First-principles data

At the PBE level, ordered In₀.₂Ga₀.₆Al₀.₂Sb (Imm2) (under biaxial strain of -1.2% in the (001) plane) shows an average in-plane stress (tensile positive) of -0.891 GPa.
At the PBE level, Hf₂PbSrO₆ (Pmm2) (under biaxial strain of +3% in the (001) plane) shows an average in-plane stress (tensile positive) of 8.142 GPa.
According to LDA, SnIn₃Ag₃Sb (Pm) (under biaxial strain of +2.4% in the (010) plane) has an average in-plane stress (tensile positive) of 1.127 GPa.
According to r2SCAN, Cu₃Ba₂LuO₆ (P4/mmm) (under biaxial strain of -2.4% in the (001) plane) has an average in-plane stress (tensile positive) of -8.111 GPa.
At the PBE level, PbSrBa₂O (P4/mmm) (under biaxial strain of +3.6% in the (001) plane) shows an average in-plane stress (tensile positive) of 1.859 GPa.
According to PBE, Si3Ge3N8 (Pm) (-1.2% biaxial strain in the (001) plane) has an average in-plane stress (tensile positive) of -4.875 GPa.
At the PBE level, SnCsI₂Br (P4/mmm) (under biaxial strain of +0.8% in the (001) plane) shows an average in-plane stress (tensile positive) of 0.312 GPa.
According to PBE, Cu₂CaO₂ (I4₁/amd) (under biaxial strain of +1% in the (001) plane) (remark: doubtful) has an average in-plane stress (tensile positive) of 0.763 GPa.
At the PBEsol level, AlGaInScO₆ (R3) (under biaxial strain of +3% in the (0001) plane) shows an average in-plane stress (tensile positive) of 11.18 GPa.
According to PBEsol, ordered CdS₀.₅Se₀.₅ (P-4m2) ((001) in-plane biaxial strain of +4.5%, no out-of-plane cell relaxation) has an average in-plane stress (tensile positive) of 4.416 GPa.
According to LDA, InCu₂ScO₄ (C2/m) ((001) in-plane biaxial strain of -3%, no out-of-plane cell relaxation) has an average in-plane stress (tensile positive) of -13.89 GPa.
According to PBE, β-Ge₃N₄ (P6₃/m) (under biaxial strain of +2% in the (0001) plane) has an average in-plane stress (tensile positive) of 7.469 GPa.
At the LDA level, TaAs (I4₁md) (under biaxial strain of -2.25% in the (001) plane) shows an average in-plane stress (tensile positive) of -8.260 GPa.
At the PBE level, CuSrO₂ (Cmcm) ((001) in-plane biaxial strain of -1.5%, no out-of-plane cell relaxation) (remark: doubtful) shows an average in-plane stress (tensile positive) of -3.521 GPa.
According to LDA, Pb₂Ni₃S₂ (R-3m) (under biaxial strain of +3% in the (0001) plane) has an average in-plane stress (tensile positive) of 3.768 GPa.
According to PBEsol, Sn₄AuIn₄Ag (C2) (under biaxial strain of +2.4% in the (010) plane) has an average in-plane stress (tensile positive) of 0.183 GPa.
At the PBE level, Zn₅CdO₆ (Cm) (under biaxial strain of -3% in the (010) plane) shows an average in-plane stress (tensile positive) of -4.524 GPa.
According to PBEsol, baddeleyite-type TiO2 (P21/c) (+3% biaxial strain in the (100) plane) (remark: doubtful) has an average in-plane stress (tensile positive) of 8.260 GPa.
According to PBE, Rh₄CuZnO₈ (F-43m) (under biaxial strain of -1.2% in the (111) plane) (remark: doubtful) has an average in-plane stress (tensile positive) of -2.660 GPa.
According to PBE, Cu₂BaO₂ (I4₁/amd) (under biaxial strain of -3% in the (100) plane) (remark: doubtful) has an average in-plane stress (tensile positive) of -4.600 GPa.
According to WC, MoWO6 (P4mm) (+2.4% biaxial strain in the (110) plane, other dimensions held) has an average in-plane stress (tensile positive) of 8.525 GPa.
According to PBE, SnTiBa₂O₆ (Pmm2) ((100) in-plane biaxial strain of +2.4%, no out-of-plane cell relaxation) has an average in-plane stress (tensile positive) of 5.983 GPa.
At the PBE level, Ba2ZrPbO6 (P4/mmm) (-3% biaxial strain in the (001) plane) shows an average in-plane stress (tensile positive) of -9.623 GPa.
At the LDA level, In2Si2O7 (C2/m) (+3% biaxial strain in the (100) plane, other dimensions held) shows an average in-plane stress (tensile positive) of 9.934 GPa.